ZrHg (P4/mmm) was studied in r²SCAN (remark: the magnetic order is undecided), where its magnetic moment equals 0.00 μB/atom. Within HSE06, AgCd$_{2}$AlSe$_{4}$ (I$\bar{4}$2m) is found to have a magnetic moment of 0.00 μB/atom. Sr$_{16}$Rh$_{8}$Ta$_{7}$AsO$_{48}$ (I4/m) was studied in r2SCANh, where its magnetic moment equals 0.00 μB/atom. Within r²SCAN, MnNi$_{6}$Zn (P4/mmm) is found to have a magnetic moment of 0.83 μB/atom. Within HSE06, BaEuZr2O6 (P4/mmm) (remark: the magnetic order is undecided) is found to have a magnetic moment of 0.70 μB/atom. LaNi4B (P6/mmm) was studied in r2SCAN+rVV10, where its magnetic moment equals 0.00 μB/atom. CaNi$_{2}$Ge (P6$_{3}$/mmc) was studied in r²SCAN, where its magnetic moment equals 0.00 μB/atom. Within HSE06, LiCaN (Pnma) is found to have a magnetic moment of 0.00 μB/atom. Within r²SCAN, Ti$_{5}$Nb$_{2}$O$_{14}$ (Cmmm) is found to have a magnetic moment of 0.09 μB/atom. high carnegieite (NaAlSiO$_{4}$) was studied in r²SCAN, where its magnetic moment equals 0.00 μB/atom. Hf5MnZn4 (P4/mmm) was studied in r²SCAN, where its magnetic moment equals 0.00 μB/atom. beta-HgS (F-43m) was studied in r2SCAN+rVV10, where its magnetic moment equals 0.00 μB/atom. Within HSE06, MgTeO4 (P2/c) is found to have a magnetic moment of 0.00 μB/atom. Within r2SCAN+rVV10, Ba$_{2}$CaAs$_{2}$ (P2$_{1}$/c) is found to have a magnetic moment of 0.00 μB/atom. Within r²SCAN, SrPd (Cmcm) is found to have a magnetic moment of 0.00 μB/atom. HgNO2 (P21/c) was studied in r2SCAN+rVV10, where its magnetic moment equals 0.00 μB/atom. InSbSe (Pnma) was studied in vdW-DF3-opt2, where its magnetic moment equals 0.00 μB/atom. Within r²SCAN, Ba$_{2}$FeO$_{4}$ (P2$_{1}$/c) is found to have a magnetic moment of 0.00 μB/atom. Within r²SCAN, Cd$_{7}$In$_{5}$ (C2/m) is found to have a magnetic moment of 0.00 μB/atom. AlTeBr (Pnnm) was studied in r2SCAN+rVV10, where its magnetic moment equals 0.00 μB/atom. Nb$_{2}$Sn (P4$_{2}$/mnm) was studied in r²SCAN, where its magnetic moment equals 0.00 μB/atom. Mg6Ni (P-1) was studied in r²SCAN, where its magnetic moment equals 0.00 μB/atom. Within r²SCAN, BaAu$_{3}$Si$_{2}$ (Pnma) is found to have a magnetic moment of 0.00 μB/atom. Al$_{16}$Sb$_{15}$AsO$_{48}$ (R3) was studied in optB86b-vdW, where its magnetic moment equals 0.00 μB/atom. Cu$_{2}$HgSiTeS$_{3}$ (Cm) was studied in r²SCAN, where its magnetic moment equals 0.00 μB/atom. Within r²SCAN, Ca$_{2}$Pd$_{4}$Al$_{3}$ (Cmce) is found to have a magnetic moment of 0.00 μB/atom. CaSn$_{2}$O$_{5}$ (Cmcm) was studied in r²SCAN, where its magnetic moment equals 0.00 μB/atom. Within r2SCAN+D4, ZrSeS (P3m1) is found to have a magnetic moment of 0.00 μB/atom. Y2Co2Ga (Immm) was studied in r²SCAN, where its magnetic moment equals 0.48 μB/atom. Cu9Al4 (P-43m) was studied in r²SCAN, where its magnetic moment equals 0.00 μB/atom. Sn7Ge16MoO48 (P1) was studied in r²SCAN (remark: the magnetic order is undecided), where its magnetic moment equals 0.03 μB/atom. Within r²SCAN, TaMo$_{3}$B$_{2}$C$_{2}$ (Amm2) is found to have a magnetic moment of 0.00 μB/atom.